First-principles data

Task: estimate the r²SCAN result for the (010) surface of HgSbTeI in Cm (10.6 Å film).
Answer: γ_surf 0.32 J m-2